Computed values

Task: estimate the DFT-r2SCAN result for orthorhombic Cr2CaB6 (space group Immm).
Answer: C* 4, CIELAB L* 73, a* 3, b* 2, minimum principal-axis plasma energy ħω_p,min 2.52 eV and solar-weighted absorptance of a planar surface 46 %

Q: What does r²SCAN+rVV10 give for HfTaPb5Te (space group P4/nmm) (wavelength: 633, thickness: 10)?
A: The C* is 1, the solar-weighted absorptance of a planar surface is 29 %, the daylight transmittance at a film thickness of 10 nm is 17 %, the hyperbolic bandwidth is 0.04 eV and the reflectance difference between polarizations at 633 nm is 4 points.

Task: estimate the DFT-r2SCAN result for rhombohedral Hf2NCl2 (space group R-3m) (wavelength: 633, thickness: 10).
Answer: C* 11, solar-weighted absorptance of a planar surface 48 %, luminous transmittance T_lum at a film thickness of 10 nm 67 % and hyperbolic bandwidth 1.21 eV

Q: What does DFT-r2SCAN give for ScAl2 (space group P63/mmc) (wavelength: 231, thickness: 10)?
A: The C* is 3, the solar-weighted absorptance of a planar surface is 40 %, the daylight transmittance at a film thickness of 10 nm is 18 %, the hyperbolic bandwidth is 0.00 eV and the reflectance difference between polarizations at 231 nm is 2 points.